DFT results

Ru(tmm)(CO)3 adsorbed on Ru(0001) precovered with 7.5 CO per nm² (1.59 nm² cell, tmm: trimethylenemethane) was studied in rev-vdW-DF2 (remark: this method missed its lab check on clean surfaces; an adsorbed state may be short-lived), where its adsorption energy relative to that on the clean surface (positive = destabilized) equals 0.69 eV.
Al(CH3)3(ads) on Mo(110) precovered with cyclopentadienyl (Cp) groups at 2.3 per nm² (1.75 nm² cell) was studied in rev-vdW-DF2 (remark: this method missed its lab check on clean surfaces; an adsorbed state may be short-lived; it may split as it lands; the clean surface's cell may differ in width), where its adsorption energy relative to that on the clean surface (positive = destabilized) equals 0.22 eV.